Crystal; System; Functional; Remark; log10(k/s⁻¹) from the adsorbed state at 250 °C
non-crystalline SiO₂ with 4.1 surface OH groups per square nanometer; "reaction O-H* + Mo(cht)(CO)3 → O-Mo(CO)3(cht·H)* (Mo(cht)(CO)3 = tricarbonyl(cycloheptatriene)molybdenum) at a full inhibitor layer of butylphosphonic acid (bound by BuPO3H2 + OH* → PC4H10O3* + H2O; 3.4 per nm²), surface cell area 1.45 nm², p = 10 Pa"; transition-state theory on optB88-vdW//r2SCAN+rVV10; "not checked against measurements; an unconfirmed saddle; one patch of a glass that a learned potential made; the slab has a lower form; with estimated vibrations"; -12.1
amorphous Si3N4 with 4.3 NH2 and 4.3 NH per nm², carrying the product of N-H* + Ru(EtCp)2 → N-Ru(EtCp)* + EtCpH; reaction Ru(EtCp)* + H2 → RuH* + EtCpH, surface cell area 1.16 nm², p = 10 Pa; transition-state theory on rev-vdW-DF2//r2SCAN+rVV10; "not checked against measurements; its edge-sharing tetrahedra may be unusually reactive; one patch of a glass that a learned potential made; the precursor's own reaction is doubtful; the slab has a lower form; with estimated vibrations"; 2.4
amorphous Al2O3 with 7.2 OH per nm²; "reaction Mo(CO)6 → Mo(CO)5* + CO at a full inhibitor layer of benzotriazole (bound by benzotriazole + OH* → C6H4N3* + H2O; 3.6 per nm²), less one molecule per cell,, 1.11 nm² cell, gas at 10 Pa"; transition-state theory on rev-vdW-DF2//r2SCAN+rVV10; "not checked against measurements; one patch of a glass that a learned potential made; the slab has a lower form; with estimated vibrations"; -2.5
non-crystalline HfO₂ with 6.7 surface OH groups per square nanometer; "reaction BuCCH → C6H9* + H* (by C-H scission; BuCCH = 1-hexyne), surface cell area 1.19 nm², p = 10 Pa"; transition-state theory on HSE06-D3(BJ)//r2SCAN+rVV10; "r2SCAN+rVV10 missed its lab check on sticking probabilities; one patch of a glass that a learned potential made; with estimated vibrations"; 0.0
bare W(110); "reaction [CH2O]* + HfCp(NMe2)3 → NMe2* + [CH2O]Hf(C5H5)(NMe2)2* (HfCp(NMe2)3 = (cyclopentadienyl)tris(dimethylamido)hafnium) at a full inhibitor layer of trimethoxy(propyl)silane (bound by Si(nPr)(OMe)3 → SiC5H13O2* + CH2O* + ½ H2; 2.0 per nm²), 1.48 nm² cell, gas at 10 Pa"; transition-state theory on optB88-vdW//r2SCAN+rVV10; "not checked against measurements; from a constrained structure, not a true saddle; with estimated vibrations"; -20.1
Ru (0001), bare; "reaction [C6H5N]H* + Ti(NMe2)4 → [C6H5N]Ti(NMe2)3* + HNMe2 (Ti(NMe2)4 = tetrakis(dimethylamido)titanium) at a full inhibitor layer of aniline (bound by aniline → C6H6N* + ½ H2; 1.9 per nm²), surface cell area 1.57 nm², p = 10 Pa"; transition-state theory on optB88-vdW//r2SCAN+rVV10; "not checked against measurements; with estimated vibrations"; 3.7
Cu (111), bare; "reaction Hf(NMe2)4 → C8H23HfN4* + H* (by C-H scission; Hf(NMe2)4 = tetrakis(dimethylamido)hafnium) at a full inhibitor layer of benzotriazole (bound by benzotriazole → C6H4N3* + ½ H2; 4.7 per nm²), surface cell area 1.48 nm², p = 10 Pa"; transition-state theory on optB88-vdW//r2SCAN+rVV10; "not checked against measurements; a surface atom is drawn up, over an unknown barrier; from a constrained structure, not a true saddle; with estimated vibrations"; -24.1